V_O with added H near the a-Al2O3/a-In3GaZn2O8 interface, 0.4 Å into the amorphous Al2O3 from interface 2 by HSE06 (remark: one site in one model; a metastable level; the passivant doesn't stay bonded at the defect; includes a wider rearrangement of the stack; this method missed its lab check) => (+2/+1) charge transition level above the VBM of amorphous In3GaZn2O8 1.44 eV